Simulation summary

Sc2SbTe5 in P2/m
functional: r²SCAN+rVV10
V/N: 31.1 Å3/atom